defect chalcopyrite Al2ZnSe4 by PET-OMat-S+D3(BJ) (machine-learned potential) => formation energy -0.8 eV/atom